Calculated properties

Crystal	Space group	Theory	Result
C15 LaMg2	Fd-3m	r2SCAN	EFG tensor eigenvalue Vzz for La 0.00 ×10²¹ V/m²; EFG tensor eigenvalue Vzz for Mg 0.73 ×10²¹ V/m²; electric field gradient asymmetry η at the magnesium nucleus 0.00; magnitude of the Mg quadrupole coupling constant 3.53 MHz; highest NQR transition frequency for Mg 1.06 MHz
Co2PdSe6	C2/m	r2SCAN+rVV10	EFG tensor eigenvalue Vzz for Co 3.01 ×10²¹ V/m²; electric field gradient asymmetry η at the cobalt nucleus 0.35; magnitude of the Co quadrupole coupling constant 30.5 MHz; highest NQR transition frequency for Co 6.46 MHz
tetragonal InSn2Zn2	P4/mbm	r2SCAN	EFG tensor eigenvalue Vzz for Zn -2.77 ×10²¹ V/m²; electric field gradient asymmetry η at the zinc nucleus 0.31; magnitude of the Zn quadrupole coupling constant 8.17 MHz; highest NQR transition frequency for Zn 2.41 MHz; EFG tensor eigenvalue Vzz for In 6.72 ×10²¹ V/m²; electric field gradient asymmetry η at the indium nucleus 0.00
tetragonal Co2NiY3	P4/mmm	r2SCAN	EFG tensor eigenvalue Vzz for Co 0.71 ×10²¹ V/m²; electric field gradient asymmetry η at the cobalt nucleus 0.00; magnitude of the Co quadrupole coupling constant 7.17 MHz; highest NQR transition frequency for Co 1.54 MHz